With RPBE on rescaled PBEsol geometries, we obtain for (0001) cleavage with Si replacing Co atoms at the fracture plane in Co (cobalt) (P63/mmc, #194) (4.78 Si per nm² or 1 per 4 primitive cells of the plane, neutral cell, cut between atomic planes 1.98 Å apart) (remark: not checked against measurements) a change in the work of rigid separation from the pure host value, per silicon atom of -0.56 eV, a σ_max of the rigid traction–separation curve (estimated at the PBEsol peak position) of 27.3 GPa and a relative change in maximum cleavage stress compared with the pristine crystal, estimated at the PBEsol peak-stress separation of -5.7 %.